[RPBE//r2SCAN+rVV10] clean molybdenum (110) surface, reaction Mo(MeCp)(CO)2(NO) → O* + C8H7MoNO2* (Mo(MeCp)(CO)2(NO) = dicarbonyl(methylcyclopentadienyl)(nitrosyl)molybdenum), 1.12 nm² cell (remark: r2SCAN+rVV10 missed its lab check on barriers; the adsorbed molecule has a nearly broken bond): activation barrier (from the adsorbed state) = 0.02 eV
[r2SCAN+rVV10] bare W(110), reaction [C4H9O3P]H* + HfCp2Me2 → [C4H9O3P]Hf(C5H5)2Me* + CH4 (HfCp2Me2 = bis(cyclopentadienyl)dimethylhafnium) at a full inhibitor layer of butylphosphonic acid (bound by BuPO3H2 → PC4H10O3* + ½ H2; 5.4 per nm²), less one molecule per cell,, 1.48 nm² cell (remark: not checked against measurements; its electronic state is in doubt; the reference layer relaxed to a lower form): activation barrier (from the adsorbed state) = 1.93 eV
[HSE06-D3(BJ)//r2SCAN+rVV10] α-cristobalite SiO2(101) with 4.9 single silanols per nm², reaction O-Mo(NtBu)2(NMe2)* + H2O → O-Mo(NtBu)2(OH)* + HNMe2 (co-reactant's ligand exchange; following O-H* + Mo(NtBu)2(NMe2)2 → O-Mo(NtBu)2(NMe2)* + HNMe2; the grafted Mo is bonded to one O of the surface), 1.63 nm² cell (remark: r2SCAN+rVV10 missed its lab check on barriers): activation barrier (from the adsorbed state) = 0.59 eV, transition-state energy (relative to the separated reactants) = -0.14 eV, reverse barrier (from the adsorbed products) = 0.54 eV, overall barrier (largest rise from any state to a later one, desorption included) = 0.85 eV
[RPBE//r2SCAN+rVV10] clean Si(001)-2×1, with its top two layers of Ge, reaction Ge2H6(g) → GeH3* + GeH3* (dissociative adsorption; the two halves go to facing atoms of two dimer rows) at whichever two nearby dimer atoms give the lowest path (bare Ge and bare Ge), 2.36 nm² cell (remark: r2SCAN+rVV10 missed its lab check on barriers): activation barrier (from the adsorbed state) = 0.87 eV, transition-state energy (relative to the separated reactants) = 1.05 eV, reverse barrier = 1.48 eV, overall barrier (largest rise from any state to a later one) = 1.05 eV
[ωB97M-V//r2SCAN+rVV10] clean monoclinic WO₃(001) surface, ligand transfer O* + SF4 → O-SF3* + F*, which hands F to a top W atom (originally bonded to 5 O), 1.08 nm² cell (remark: not checked against measurements; a higher saddle may lie on the way; a lower path may exist): activation barrier (from the adsorbed state) = 1.56 eV, transition-state energy (relative to the separated reactants) = 0.62 eV, reverse barrier = 0.78 eV, overall barrier (largest rise from any state to a later one) = 1.56 eV
[r2SCAN+rVV10] clean Si0.75Ge0.25(001)-2×1, reaction GeH4(g) → GeH3* + H* (dissociative adsorption) at the two atoms of one dimer (bare Si and bare Si), 2.41 nm² cell (remark: this method missed its lab check on barriers; one random arrangement of the alloy): activation barrier (from the adsorbed state) = 0.49 eV, transition-state energy (relative to the separated reactants) = -0.08 eV, reverse barrier = 2.28 eV, overall barrier (largest rise from any state to a later one) = 0.49 eV
[r2SCAN+rVV10] bare Al(111), etch step XeF2(g) → F (on 1 Al) + XeF (on 1 Al) (XeF2 breaking its Xe-F bond), 1.10 nm² cell (remark: not checked against measurements; no saddle was found): activation barrier (from the start of the path) = 0.00 eV
[rev-vdW-DF2//r2SCAN+rVV10] clean copper (111) surface, reaction HfCl4 → HfCl3* + Cl* at a full inhibitor layer of acetylacetone (enol) (bound by Hacac → C5H7O2* + ½ H2; 2.7 per nm²), less one molecule per cell,, 1.48 nm² cell (remark: not checked against measurements; its electronic state is in doubt): activation barrier (from the adsorbed state) = 1.06 eV
[RPBE//r2SCAN+rVV10] otherwise H-terminated 4H-SiC(000-1) with bilayer steps, reaction AlCl3(g) → AlCl2* + Cl* (dissociative adsorption; AlCl2 goes to the Si atom and Cl to the C atom) at an atom of a step's edge and a top atom bonded to it (bare Si and bare C), 2.62 nm² cell (remark: r2SCAN+rVV10 missed its lab check on barriers): activation barrier (from the adsorbed state) = 2.68 eV, transition-state energy (relative to the separated reactants) = 0.52 eV, reverse barrier = 0.60 eV
[optB88-vdW//r2SCAN+rVV10] bare C54-TiSi2(001), reaction MoO2Cl2 → MoOCl* + O* + Cl* (in which further bonds part too), 1.57 nm² cell (remark: r2SCAN+rVV10 missed its lab check on barriers; a lower path may exist; other bonds change too; the slab has a lower form): activation barrier (from the adsorbed state) = 0.27 eV, transition-state energy (relative to the separated reactants) = -4.95 eV
[rev-vdW-DF2//r2SCAN+rVV10] otherwise clean Ge(001)-2×1, with one P atom as the first atom's partner in its dimer, reaction H* + H* → H2(g) (recombinative desorption) at neighbouring atoms of two dimers in one row (Ge-H and Ge-H), 2.56 nm² cell (remark: r2SCAN+rVV10 missed its lab check on barriers): activation barrier = 1.33 eV, reverse barrier (from the adsorbed products) = 0.42 eV
[HSE06-D3(BJ)//r2SCAN+rVV10] non-crystalline HfO₂ with 6.7 surface OH per nm², reaction O-H* + ZrCp(NMe2)3 → O-Zr(C5H5)(NMe2)2* + HNMe2 (first ligand exchange), 1.19 nm² cell (remark: r2SCAN+rVV10 missed its lab check on barriers; a barrierless path may exist; one patch of a glass that a learned potential made): activation barrier (from the adsorbed state) = 0.15 eV, transition-state energy (relative to the separated reactants) = -1.50 eV
[HSE06-D3(BJ)//r2SCAN+rVV10] amorphous Ta2O5 with 4.7 OH per nm², reaction pyridine → C5H5N(H)* (in which the surface's O-H bond parts, with what it took from the surface in brackets), 1.27 nm² cell (remark: r2SCAN+rVV10 missed its lab check on barriers; from a constrained structure, not a true saddle; one patch of a glass that a learned potential made; the slab has a lower form): activation barrier (from the adsorbed state) = 0.27 eV, transition-state energy (relative to the separated reactants) = -1.28 eV
[PBE0-D3(BJ) on r2SCAN+rVV10 geometries] a-Zn₂SiO₄, reaction Si-O + H2O → Si-OH + H-O of one molecule with one Si-O bond, at one 1.66 Å bond picked as typical, with the attacked Si bonded to 4 O, and the leaving O to 2 Si and 1 Zn at angles of 120° and 121° to the bond (remark: barely checked against measurements; a learned potential made the glass; other bonds change too; probably about 0.2 eV too low, to judge by coupled cluster on molecules; the search is unsure in glasses with a metal; the highest of 2 saddles; includes the molecule's move from another atom, where it may react more easily): activation barrier (from the molecule's lowest state beside the bond) = 1.50 eV
[rev-vdW-DF2//r2SCAN+rVV10] (100) face of MgO with no preadsorbed species, etch step CH3F(g) → CH3 (on 1 O) + F (on 1 Mg) (CH3F breaking its C-F bond), 1.41 nm² cell (remark: not checked against measurements): activation barrier (from the adsorbed state) = 2.07 eV, transition-state energy (relative to the separated reactants) = 1.74 eV, reverse barrier = 1.98 eV, overall barrier (largest rise from any state to a later one) = 2.07 eV
[rev-vdW-DF2//r2SCAN+rVV10] β-Si₃N₄(0001) slab capped with 6.0 NH₂/nm² and 6.0 NH/nm², etch step (*N)2(*NH)Si(OCH3) + H2O(g) → (*N)2Si(OCH3)(OH)···*NH2 (H2O adding across the Si-N back bond (to *NH)), 1.50 nm² cell (remark: r2SCAN+rVV10 missed its lab check on barriers): activation barrier (from the adsorbed state) = 1.86 eV, transition-state energy (relative to the separated reactants) = 1.38 eV, reverse barrier = 0.57 eV
[HSE06-D3(BJ)//r2SCAN+rVV10] hydrogen-terminated InN(0001) surface, reaction GaH(g) + H* → GaH2* (insertion in a surface bond) at a surface In atom, H on three top atoms in four, 1.30 nm² cell (remark: not checked against measurements): activation barrier (from the adsorbed state) = 1.08 eV, transition-state energy (relative to the separated reactants) = -1.49 eV, overall barrier (largest rise from any state to a later one) = 1.08 eV
[rev-vdW-DF2//r2SCAN+rVV10] bare NiSi(010), in the setting Pnma, whose b is the shortest axis, etch step CHF3(g) → CHF2 (on 1 Si) + F (on 1 Si) (CHF3 breaking its C-F bond), 1.13 nm² cell (remark: not checked against measurements; a structure isn't fully relaxed; the surface is metastable, as it has a lower form): activation barrier (from the adsorbed state) = 0.75 eV, transition-state energy (relative to the separated reactants) = 0.58 eV, reverse barrier = 2.76 eV, overall barrier (largest rise from any state to a later one) = 0.75 eV
[r2SCAN+rVV10] hydrogenated amorphous silicon, with 10% H (modelled as H12Si108), reaction Si-H + H2 → Si-H + H2 of one molecule with one Si-H bond, at one 1.49 Å bond picked as typical, with the attacked Si bonded to 1 H and 3 Si, and the leaving H to 1 Si (remark: barely checked against measurements; a learned potential made the glass; other bonds change too; probably about 0.2 eV too low, to judge by coupled cluster on molecules): activation barrier (from the molecule's lowest state beside the bond) = 2.28 eV
[optB88-vdW//r2SCAN+rVV10] amorphous Al2O3 with 7.2 OH per nm², reaction O-H* + MoOCl4 → O-MoOCl3* + HCl at a full inhibitor layer of aniline (bound by aniline + OH* → C6H6N* + H2O; 4.5 per nm²), 1.11 nm² cell (remark: not checked against measurements; from a constrained structure, not a true saddle; one patch of a glass that a learned potential made; the adsorbed precursor is ionized, so this holds only at about one per cell; the slab has a lower form): activation barrier (from the adsorbed state) = 3.38 eV
[r2SCAN+rVV10] Si(111):H (1 H per top Si), etch step (*Si)SiCl3 + H2O(g) → *SiH + SiCl3(OH)(g) (H2O breaking the last Si-Si back bond), 1.15 nm² cell (remark: this method missed its lab check on barriers): activation barrier (from the adsorbed state) = 1.76 eV, transition-state energy (relative to the separated reactants) = 1.55 eV, reverse barrier (from the adsorbed products) = 2.50 eV, overall barrier (largest rise from any state to a later one, desorption included) = 1.76 eV
[r2SCAN+rVV10] hydroxylated TiO₂ (anatase) (001), 4.7 terminal OH/nm^2, reaction OH* + EtSH → SEt* + H2O (surface group's replacement), 1.28 nm² cell (remark: not checked against measurements; the barrier may be largely the molecule's release from another site): activation barrier (from the adsorbed state) = 0.75 eV, transition-state energy (relative to the separated reactants) = 0.07 eV, reverse barrier (from the adsorbed products) = 0.20 eV, overall barrier (largest rise from any state to a later one, desorption included) = 1.00 eV
[r2SCAN+rVV10] Ge(110):H (1 H per top Ge), etch step (*Ge)(*GeH)2GeF + HF(g) → (*Ge)(*GeH)GeF2 + *GeH2 (HF breaking the Ge-Ge chain bond), 1.36 nm² cell (remark: this method missed its lab check on barriers): activation barrier (from the adsorbed state) = 1.99 eV, transition-state energy (relative to the separated reactants) = 1.54 eV, reverse barrier = 1.18 eV
[rev-vdW-DF2//r2SCAN+rVV10] monoclinic ZrO₂(001) ALD starting surface with 7.5 bridging hydroxyls (OH) per nm², reaction O-H* + AlMe2Cl → O-AlMeCl* + CH4 (first ligand exchange), 1.07 nm² cell (remark: r2SCAN+rVV10 missed its lab check on barriers): activation barrier (from the adsorbed state) = 0.62 eV, transition-state energy (relative to the separated reactants) = -1.26 eV, reverse barrier (from the adsorbed products) = 1.00 eV